Computed values

Q: What does rMS-RPBEl give for CoIn2GeO6 (R3)?
A: The net magnetic moment is 0.30 μB/atom.

Q: What does r²SCAN give for ordered Ba₀.₅Ca₀.₅RhO₄ (C2)?
A: The largest spin moment on one atom is 0.581 μB.

Task: estimate the PBEsol result for Ag1 Cu1 Fe2 Li6 (Cm).
Answer: formation energy 0.13 eV/atom

Q: What does LDA give for ordered Hf₀.₅Zr₀.₅ (P-6m2) (+3% biaxial strain in (0001), no Poisson relaxation)?
A: The density of states within about 0.2 eV of the Fermi level is 0.995 states/eV per atom, the mean Fermi velocity is 2.950 10⁵ m/s, the energy relative to the unstrained cell is 27.68 meV/atom and the mean in-plane stress, positive in tension is 6.677 GPa.

Q: What does WC give for W3CrMn8 (P3m1) (remark: doubtful: it includes the strain energy of another functional's geometry)?
A: The formation energy is -0.09 eV/atom.

Q: What does r²SCAN give for Al1 Cu7 (I4/mmm)?
A: The density of states within about 0.2 eV of the Fermi level is 0.261 states/eV per atom.

Q: What does PET-OMat-S (machine-learned potential) give for Al1 F6 Sb1 (R-3)?
A: The bulk modulus is 18 GPa.

Task: estimate the PBEsol result for Bi1 In2 La1 Se4 (P2/m) ((010) biaxial strain, ε = +1.2%).
Answer: reflectance at 589 nm 48.24 %, refractive index at 589 nm 4.265, extinction coefficient at 589 nm 2.290, refractive index at 193 nm 0.872 and extinction coefficient at 193 nm 1.851

Task: estimate the PBEsol result for B2 Ge1 N4 Zn1 (I-42m).
Answer: shear modulus (Hill average) 178.6 GPa, Young's modulus (Hill average) 438.0 GPa, elastic constant C11 411.4 GPa, elastic constant C12 175.7 GPa and elastic constant C13 182.3 GPa

Q: What does r²SCAN give for P1 Se1 V1 (Immm) (+2.25% biaxial strain in (001), no Poisson relaxation)?
A: The mean distance to the nearest neighbour is 2.511 Å, the shortest distance from V to its first shell of neighbours is 2.536 Å and the longest distance from V to its first shell of neighbours is 2.823 Å.

Task: estimate the r²SCAN result for WCrNi (Imma) (+1% biaxial strain in the (010) plane).
Answer: lattice constant a 4.613 Å, lattice constant b 4.714 Å, lattice constant c 6.895 Å, density 13.05 g/cm³, mean distance to the nearest neighbour 2.468 Å and shortest distance from Cr to its first shell of neighbours 2.307 Å

Q: What does PBEsol give for Ba2 Cl2 Fe2 O1 Se2 (I4/mmm) (remark: without LO-TO splitting)?
A: The highest zone-center phonon frequency is 276 cm-1.